Calculated properties

Formula & Symmetry & System & Method & Remark & Result \\
\hline
Ga$_7$AlAs$_8$ & F$\bar{4}$3m & As vacancy, on the 16e position, fractional coordinates 0.88, 0.88, 0.88 & r²SCAN with HSE06 band edges & further charges may be stable & emission linewidth at 300 K for electron capture by the 0 charge state 0.35 eV \\
Ca2NBr & R-3m & (10-11) surface, ending in half a plane of Br over Ca, from the bulk band edges & HSE06 & - & electron affinity 1.57 eV \\
BaAu$_2$Se$_2$ & I4$_1$/amd & (103)-oriented surface, terminated by a half-occupied layer of Au, with Se beneath, from the bulk band edges & r²SCAN+rVV10 & - & electron affinity 3.25 eV \\
gamma-Mg$_{17}$Al$_{12}$ & - & V in dilute solid solution & r2SCAN & it replaces Mg & solution enthalpy at the solid solubility limit 1.79 eV; change in volume on solute incorporation -10.3 Å³ per solute atom; impurity moment μ$_{imp}$ 2.6 μB \\